Calculated properties

| crystal | space group | method | distance to the next valence band [eV] |
|---|---|---|---|
| cubic Br6 Ca1 Cs2 Sn1 | Fm-3m | r²SCAN+rVV10 | 1.14 |
| cubic Cu1 Ga1 Nb1 Rh1 | F-43m | r2SCAN meta-GGA | 0.00 |